Computed values

formula  space group  case  method  remark  result
aqueous oxidation of the Si-Si bond of SiH-Si under the dimer of a nine-atom cage cut from Si(100) and capped with H (a cluster model of silicon) by HO2⁻  -  +3 explicit H₂O, c(etchant) = 1 mol/L, stepwise oxidation, alternative to the most favorable path found  ωB97M-V/C-PCM//B3LYP-D4  this method missed its lab check  Δ‡G at 25 °C (greatest increase from the reactants or any preceding local minimum) 42.0 kJ mol⁻¹
Si(100)-(2×1), with one H on each dimer atom  -  band of the bend of CH bonded to two C and Ru (mixed with the C-C stretch of CH bonded to two C and Ru; the 3rd highest in wavenumber of 6 such; 2 modes per cell) at the reacting site after the step Si-H* + RuCp2 → Si-Ru(C5H5)* + CpH, 1.2 nm² cell  rev-vdW-DF2  not checked against measurements; the product may have lower forms  infrared intensity per cell for polarization perpendicular to the surface 0.0 km/mol
Ge  Fd-3m  ordered alloy with Mg on 1 of 16 Ge sites, charge-neutral Ge15Mg cell with F-43m symmetry, sheared on the (111) plane in the [11-2] direction, remaining stresses relaxed to zero  RPBE  -  true shear stress at a shear strain of 1.4% 0.29 GPa; true shear stress at a shear strain of 3.5% 0.72 GPa; true shear stress at a shear strain of 7% 1.43 GPa; true shear stress at a shear strain of 10.5% 2.12 GPa; true shear stress at a shear strain of 14% 2.73 GPa; true shear stress at a shear strain of 17.5% 3.22 GPa
Li9Al4  C2/m  r2SCAN-optimized geometry with lattice parameters b < c < a  r2SCAN meta-GGA  -  ratio λ/⟨σ⟩ of mean free path to direction-averaged conductivity (constant λ) 21.2 ×10⁻¹⁶ Ω m²
gas-phase oxidative addition WCp2 + H2 → WH2Cp2  -  -  r2SCAN-D4//ωB97X-D3(BJ)  the same calculation in ωB97M-V missed its lab check on transition metals' reaction enthalpies; strong spin-orbit coupling is left out  H(products) − H(reactants) at 298 K -165.1 kJ mol⁻¹
substitutional manganese impurity on a host site 4.0 Å below the stepped (321) face of molybdenum  -  -  rev-vdW-DF2  this method missed its lab check on pure metals; its moment differs between functionals, so its structure may too  E_f(Mn_Mo) referenced to a free Mn atom and solid Mo -3.39 eV
4H-SiC  -  point defect Cl_{C}, 4H polytype, charge +2, spin 1/2, on the hexagonal site of C, about Cs symmetry, nucleus: Si with 4 C at 1.88 to 1.90 Å and 1 Si at 2.62 Å, 2.62 Å from the atom with the most spin, mean of 2 alike  r2SCAN on HSE06 geometries  -  spin-up minus spin-down electron count in the atom's Voronoi cell 0.048 electrons
a-InGaZnO4 (low density, 5.53 g/cc)  -  In atom (bonded to 5 O and 1 H; to 5 O without the defect; 2.07 Å from the defect) at an O vacancy holding one H (charge +1; as H on metal; the missing O was bonded to 3 In and 1 Ga; nearest metals Ga at 1.9 Å, In at 2.2 Å, In at 2.4 Å, In at 2.6 Å and Zn at 3.3 Å)  LAK on r2SCAN geometries  such values missed their lab check, which had only other elements; a learned potential made the glass; includes a lasting rearrangement of the glass; the sign means little, as η is near 1  ¹¹⁵In nuclear quadrupole coupling constant (C_Q) 246 MHz
GaAs (F-43m) at 6.25% Te occupancy of the As site (1.4×10²¹ Te atoms per cm³)  -  non-SOC calculation, ordered array of neutral impurities, host at its undoped r2SCAN lattice constants  LAK on r2SCAN geometries  the same calculation in HSE06 missed its lab check  calculated carrier-induced bandgap shift at matched electron density (undoped host, uniform neutralising background) -0.011 eV
reaction Ir(MeCp)(chd)(g) + 9/2 H2(g) → Ir(s) + 6 C2H4(g)  -  chd: 1,3-cyclohexadiene  ωB97M(2) with measured sublimation enthalpies  the same calculation in ωB97M-V missed its lab check  reaction enthalpy at 298 K 1.84 eV
Al3Sc  Pm-3m  W on Sc's site at the coherent twin boundary on (111), mirror-type twin boundary, with respect to the same species on its bulk site  PBEsol on rescaled r2SCAN geometries (VASP)  not checked against measurements; the reference site may not be converged  E_seg (0.0 Å from the fault midplane, coordinated by 12 Al) 0.040 eV; E_seg (2.3 Å from the fault midplane, coordinated by 12 Al) -0.104 eV
pristine TiN(100)  -  ordered monolayer of the carboxylic acid C9H18O2 (R-COOH → RCOO* + ½ H2, R = octyl), packing density 3.2 molecules/nm², 2 per supercell  r2SCAN+rVV10 on rev-vdW-DF2 geometries  this kind of calculation missed its lab check; such changes were mostly too negative  work function change upon coating 0.26 eV
manganese at a Σ5 (001) twist grain boundary in face-centered cubic rhodium  -  on Rh sites, solute coverage 1.38 atoms/nm²  LDA + Landauer transport  the same calculation in r2SCAN missed its lab check on pure metals' clean boundaries; what a magnetic solute adds depends strongly on the functional; may not be converged  spin-up RA product 0.881 fΩ m²; RA_↓ 0.934 fΩ m²
C  Fd-3m  extrinsic stacking fault on (111)  r2SCAN meta-GGA  not checked against measurements  fault energy per unit area 251 mJ/m²; unrelaxed fault energy 304 mJ/m²
YBi2Cu2O4Se2  I4/mmm  r2SCAN structure  LAK  -  Fermi velocity averaged over the Fermi surface 3.31 ×10⁵ m/s
bare Ru(0001) versus amorphous Si3N4 with 4.3 F and 4.3 NH per nm²  -  initial uptake of RuO4 with no inhibitor, P_prec = 10 Pa  transition-state theory on r2SCAN+rVV10 (no better than guessing on published processes)  this method missed its lab check on sticking probabilities; first steps on ideal surfaces, not a film's selectivity; one patch of a glass that a learned potential made; the slab has a lower form; this approach missed its lab check on selectivity; uptake on Ru(0001) may be too high; uptake on fluorinated Si3N4 may be too high  log10 of the uptake rate on Ru(0001) over that on fluorinated Si3N4 (150 °C) 10.7; log10 of the uptake rate on Ru(0001) over that on fluorinated Si3N4 (250 °C) 9.5; log10 of the uptake rate on Ru(0001) over that on fluorinated Si3N4 (350 °C) 8.6
amorphous InGaO_x (In/Ga = 1/2)  -  O atom (bonded to 2 In and 1 Ga; 3.99 Å from the defect) at an O vacancy holding one H (charge -1; as H on metal; the missing O was bonded to 4 Ga; nearest metals Ga at 1.7 Å, Ga at 2.0 Å, Ga at 2.2 Å, Ga at 2.2 Å and Ga at 3.3 Å)  r2SCAN meta-GGA  not checked against measurements; a learned potential made the glass; it may ionize in a larger cell; metals trap two of the electrons, and in HSE06 such forms are almost never as stable as charge +1; without the cell's charged background, about 0.2 eV higher per unit of positive charge; with the core hole its sign may differ  initial-state contribution to the O 1s binding energy shift from the average over O atoms in the defect-free film 0.05 eV; change in the atom's initial-state O 1s binding energy on introducing the defect 0.07 eV
amorphous SiO2 with 4.1×10¹⁴ OH/cm²  -  reaction Ru(C6H6)(chd) → Ru(C6H6)* + chd (Ru(C6H6)(chd) = (benzene)(1,3-cyclohexadiene)ruthenium) at a full inhibitor layer of (dimethylamino)trimethylsilane (bound by SiMe3(NMe2) + H* → SiC3H9* + C2H7N; 2.8 per nm²), less one molecule per cell,, 1.45 nm² periodic slab model  optB88-vdW//r2SCAN+rVV10  not checked against measurements; one patch of a glass that a learned potential made; the slab has a lower form  reaction energy including product desorption, relative to the separated reactants 2.83 eV
aqueous conversion of [Nb(C4H4O6)(OH)3(H2O)] (distorted octahedral, singlet, ligand bound by 1 alcohol O and 1 carboxyl O, protonated at alcohol O and carboxyl O) to [NbO(C4H4O6)(OH)(H2O)2] (octahedral, singlet, ligand bound by 1 alcohol O and 1 carboxyl O, protonated at alcohol O and carboxyl O)  -  balanced by liquid water; ligand, in any protonation state: L-tartrate  r2SCAN-D4/SMD//B3LYP-D4 with no outer waters  not checked against measurements  standard Gibbs energy change (ΔG°, 25 °C) 15.4 kJ mol⁻¹
adlayer of TaCp on N-terminated ε-TaN(10-11)  -  periodic surface cell of 1.12 square nanometres  RPBE//rev-vdW-DF2  not checked against measurements  adsorbate formation energy averaged over the layer, 0.9 nm⁻², with chemical potentials set by Ta(s), CH4(g) and H2(g) 5.40 eV; adsorbate formation energy averaged over the layer, 1.8 nm⁻², with chemical potentials set by Ta(s), CH4(g) and H2(g) 5.45 eV; adsorbate formation energy averaged over the layer, 2.7 nm⁻², with chemical potentials set by Ta(s), CH4(g) and H2(g) 5.66 eV; adsorbate formation energy averaged over the layer, 3.6 nm⁻², with chemical potentials set by Ta(s), CH4(g) and H2(g) 5.84 eV; adsorbate formation energy averaged over the layer, 4.5 nm⁻², with chemical potentials set by Ta(s), CH4(g) and H2(g) 6.46 eV
amorphous Si3N4, surface groups: 4.3 NH2/nm² + 4.3 NH/nm²  -  Hf(NO3)4 adsorbed on a full inhibitor layer of acetic acid (bound by AcOH + NH2* → C2H3O2* + NH3; 4.3 per nm²), less one molecule per cell,, 1.16 nm² periodic slab model  transition-state theory on rev-vdW-DF2//r2SCAN+rVV10  not checked against measurements; one patch of a glass that a learned potential made; the slab has a lower form; with estimated vibrations  Arrhenius activation energy E_a,des for desorption of the intact molecule, T = 250 °C 1.04 eV; lg(k_des/s⁻¹), molecular desorption, T = 150 °C 8.0; lg(k_des/s⁻¹), molecular desorption, T = 250 °C 10.4; lg(k_des/s⁻¹), molecular desorption, T = 350 °C 12.0
tetragonal BaTiO3  -  point defect Ru_{Ti}  HSE06 hybrid DFT  the perfect host is probably unstable at 0 K  minimum Ru–O interatomic distance in charge state +4 1.82 Å; Δr(Ru) from the lattice site, q = +4 0.15 Å; minimum Ru–O interatomic distance in charge state +3 1.82 Å; Δr(Ru) from the lattice site, q = +3 0.16 Å; minimum Ru–O interatomic distance in charge state +2 1.86 Å; Δr(Ru) from the lattice site, q = +2 0.12 Å
amorphous TiO2 with 4.1 OH per nm²  -  reaction O-[C4H12NSi]* + TiCl4 → O-TiCl3* + [C4H12NSi]Cl* at a full inhibitor layer of bis(dimethylamino)dimethylsilane (bound by SiMe2(NMe2)2 + H* → SiC4H12N* + C2H7N; 2.0 per nm²), less one molecule per cell,, 1.46 nm² cell  r2SCAN+rVV10  one patch of a glass that a learned potential made  Bader charge on the reacting O atom in the transition state -1.28 e; Bader charge on the reacting Si atom in the transition state 2.98 e; Bader charge on the reacting Ti atom in the transition state 2.12 e; Bader charge on the reacting Cl atom in the transition state -0.70 e
Ga2O3 (amorphous)  -  O atom (bonded to 3 Ga; 2.51 Å from the defect) at an O vacancy holding one H (charge +1; as H on metal; the missing O was bonded to 3 Ga; nearest metals Ga at 1.7 Å, Ga at 2.0 Å, Ga at 2.0 Å, Ga at 2.9 Å and Ga at 3.1 Å)  r2SCAN meta-GGA  such values missed their lab check; a learned potential made the glass  ¹⁷O quadrupolar coupling constant C_Q 6.79 MHz; quadrupole asymmetry parameter η 0.23
the aqueous oxidation of the Ge-Ge bond of GeH(GeH3)2-GeH3 (a cluster model of germanium) by H2O2  -  3 further explicit waters, etchant at 1 mol/L, one-step oxidation  ωB97M-V/SMD//B3LYP-D4  this method missed its lab check; probably too high, as this functional overestimates saddles with a long O-O bond  Gibbs energy of the transition state relative to the separated reactants (2 Ge-O bonds form, Ge-Ge breaks, O-O breaks and 4 H transfers, 25 °C) 178.8 kJ/mol
gas-phase reaction Ru(EtCp)Me(CO)2 + NH3 → RuMe(NH2)(CO)2 + EtCpH  -  -  ωB97M-V//PBE0-D3(BJ)  not checked against measurements; the saddle lies below the separated products; the barrier from the reactants' complex may be much higher  one-step enthalpic barrier at 298 K, measured from the isolated reactants 171.8 kJ mol⁻¹; Δ‡G (one step, 298 K, 1 bar, from separated reactants) 218 kJ mol⁻¹; Δ‡G (one step, 500 K, 1 bar, from separated reactants) 250 kJ mol⁻¹; Δ‡G (one step, 700 K, 1 bar, from separated reactants) 283 kJ mol⁻¹
single Ru-for-Cu substitution in the uppermost atomic plane of Cu(100)  -  -  rev-vdW-DF2  this method missed its lab check on pure metals  ΔE_sub (Ru from Ru(s), Cu to Cu(s)) 1.80 eV; segregation energy E_seg with respect to the same type of site at a depth of 5.4 Å (negative if this site is favoured) 0.83 eV
interstitial F in amorphous In-Zn oxide (In:Zn = 1:2)  -  charge -1, as a fluoride ion, with F bonded to Zn at 1.98 Å, Zn at 2.10 Å, Zn at 2.24 Å  r2SCAN meta-GGA  a learned potential made the glass  maximum harmonic wavenumber ν̃_max of the defect atoms, host held fixed 380 cm⁻¹; net charge on that F (Bader partitioning) -0.81 e
gaseous ZnPh  -  name: phenylzinc  binary-encounter-Bethe (BEB) theory on Hartree-Fock orbitals with an ωB97M-V threshold  not checked against measurements  rate coefficient for ionization by electron impact (Maxwell–Boltzmann distribution, k_BT_e = 2 eV) 9.9e-16 m³/s; rate coefficient for ionization by electron impact (Maxwell–Boltzmann distribution, k_BT_e = 3 eV) 5.6e-15 m³/s; rate coefficient for ionization by electron impact (Maxwell–Boltzmann distribution, k_BT_e = 5 eV) 2.8e-14 m³/s; rate coefficient for ionization by electron impact (Maxwell–Boltzmann distribution, k_BT_e = 10 eV) 1.2e-13 m³/s
first transition state in the aqueous oxidation of the Si-Si bond of SiH(SiH3)2-SiH3 (a cluster model of silicon) by HO2⁻  -  3 further explicit waters, etchant at 1 mol/L, multistep oxidation; at this point: Si-O forms  B3LYP-D4/C-PCM  -  Si–Si(leaving group) distance 2.343 Å; imaginary frequency magnitude 62 cm⁻¹
decomposition of adsorbed Ni(CO)4 to adsorbed Ni(CO)3 and CO over Al/Ni-terminated NiAl(110) with 22.4 preadsorbed nickel atoms per square nanometer  -  periodic surface cell of 0.94 square nanometres  rev-vdW-DF2  this method missed its lab check on clean surfaces' barriers; it binds differently on the clean surface  E_TS(covered) − E_TS(clean), both relative to the gas phase -2.05 eV
reaction Ti(N(CH3)2)2Cl2* → Ti(N(CH3)2)Cl2* + N(CH3)2* on Si-terminated C54-TiSi2(111) precovered with 17.6 Si per nm²  -  periodic surface cell of 1.36 square nanometres  rev-vdW-DF2  this method missed its lab check on clean surfaces' barriers; the layer has a lower arrangement that the search missed; the saddle has no imaginary mode on a rigid slab; counts from the reactant's rearranged layer; the search may have missed a lower arrangement of the layer; DFT didn't follow the whole path; it binds differently on the clean surface  E_TS(covered) − E_TS(clean), both relative to the gas phase 0.67 eV